Simulation summary

At the DFT-r2SCAN level, oxygen vacancy (V_O) in the vicinity of the Si4O5N2/Si(001) interface (4.7 Å into the amorphous Si4O5N2 from interface 1, total charge 0, reaction: among the atoms of Si-Si + H2, a step that breaks H-H and forms Si-H and Si-H) (remark: one path at one site in one model; may include a change elsewhere in the stack; not checked against measurements) shows an energy of the initial state relative to the neutral site alone and H2 in the gas of 0.11 eV and an energy of the final state relative to the neutral site alone and H2 in the gas of -2.53 eV.
According to r2SCAN+rVV10, polar orthorhombic (Pca21) HfO2 with Ti on 3.12% of the cation sites (stress-free, one quasi-random Hf31TiO64 cell, single domain, axis 1 the long one and 3 along the polarization as counted from fluorite) (remark: not checked against measurements) has a piezoelectric constant d33 of -2.1 pm/V, a piezoelectric constant d31 of -3.3 pm/V, a piezoelectric constant d32 of -2.0 pm/V, a piezoelectric constant d15 of -3.2 pm/V, a piezoelectric constant d24 of 6.6 pm/V and a piezoelectric constant d33,f of a clamped film (along c) of -3.65 pm/V.